DFT results

We ran DFT (LDA) on wurtzite CdS (biaxially strained by +2.4% in the (0001) plane, cell otherwise fixed) and found that its strain energy is 12.13 meV atom⁻¹ and its ⟨σ∥⟩ (tension positive) is 3.335 GPa.

We ran PET-MAD-S 1.6 (machine-learned potential) on NaLiCl2 in P4/mmm ((001)-plane biaxial strain: -1.5%) and found that its strain energy is 2.071 meV atom⁻¹ and its ⟨σ∥⟩ (tension positive) is -1.170 GPa.

We ran MACE-MPA-0 (machine-learned potential) on Bi2RuFeO6 in R3 (+2.4% biaxial strain in the (0001) plane, other dimensions held) (remark: not the ground state) and found that its strain energy is 3.528 meV atom⁻¹ and its ⟨σ∥⟩ (tension positive) is 3.915 GPa.

When Cr2F5 in C2/c (ε_[010] = -1.5%, uniaxial) is calculated with PET-OMat-S (machine-learned potential), the strain energy is 1.282 meV atom⁻¹ and the uniaxial stress σ (positive in tension) is -1.962 GPa.

When SrPbCl4 in R-3m (ε_[11-20] = +1.5%, uniaxial) is calculated with DFT (LDA), the strain energy is 0.594 meV atom⁻¹ and the uniaxial stress σ (positive in tension) is 0.484 GPa.

We ran GFN1-xTB (tight binding) on Si6Ge5Sn in Cm ([010], [100] shear strain component = +1.5%) and found that its strain energy is 0.468 meV atom⁻¹ and its shear stress τ is 0.417 GPa.

When Ti2Hf3Nb2C7 in Imm2 (biaxially strained by +1.5% in the (001) plane, cell otherwise fixed) is calculated with MACE-MPA-0 (machine-learned potential), the strain energy is 10.46 meV atom⁻¹ and the ⟨σ∥⟩ (tension positive) is 9.360 GPa.

When PdNiGe in P3m1 (+0.8% biaxial strain in the (0001) plane) is calculated with MACE-MPA-0 (machine-learned potential), the strain energy is 0.792 meV atom⁻¹ and the ⟨σ∥⟩ (tension positive) is 1.088 GPa.